Calculated properties

formula & space group & case & method & remark & result \\
\hline
Co₆FePd (11-20) & P3m1, No. 156 & 6.3 Å thick film & PBEsol & - & work function 4.56 eV \\
Al₂Ga₃In₃N₈ & Pm, No. 6 & neutral In-on-Ga antisite defect (In_Ga) (site 3 of 3), 32-atom simulation cell & HSE06 & - & theoretical widest gap near the Fermi level 2.218 eV; theoretical gap between filled and empty levels 2.218 eV \\
Co₅MoTi₆ & C2/m, No. 12 & Co-site Al (Al_Co) (site 2 of 3), substitution level 1/15 & r²SCAN & doubtful: the cells may be in different spin or electronic states, so their differences needn't come from the stated change & density of states within about 0.4 eV of the Fermi level 0.587 states/eV per atom; net spin moment of the cell 8.693 μB \\
Rh₄Sr₃Zn₂ & - & (001) film, approximately 8 Å thick, indexed in the unit cell of the ordered structure & r²SCAN & - & work function 2.85 eV \\
1T-ZrTe2 & P-3m1 & - & r²SCAN+rVV10 & doubtful & density of states within about 0.4 eV of the Fermi level 0.237 states/eV per atom \\
Co₃Fe₄ (001) & I4/mmm, No. 139 & 9.8 Å thick film & r²SCAN & - & work function 3.81 eV \\
Hf₃O₂Zr & Imma, No. 74 & - & r²SCAN+D3(BJ)-ATM & - & density of states within about 0.4 eV of the Fermi level 0.443 states/eV per atom \\
Ca2CdBi2 & Cmc21 & - & MACE-MPA-0 (machine-learned potential) & - & formation energy -0.66 eV/atom \\
BiKO₂ (100) & C2/c, No. 15 & 6.4 Å thick film & PBEsol & - & ionization energy 5.03 eV \\
Al₂C₃Ti₅ MAX phase & - & Ti-site Na (Na_Ti) (site 3 of 3), substitution level 1/20 & r²SCAN+SOC & - & density of states within about 0.4 eV of the Fermi level 0.393 states/eV per atom \\
Cd₂In₂Si₃SnSr₈ & Fmm2, No. 42 & - & PBEsol & - & volume 31.7 Å³/atom \\
Al₇As₆N & R3, No. 146 & Al-site Mg (Mg_Al) (site 1 of 3), substitution level 1/21 & HSE06 & - & theoretical widest gap near the Fermi level 1.855 eV; theoretical gap between filled and empty levels 0.000 eV; largest spin moment on one atom 0.065 μB \\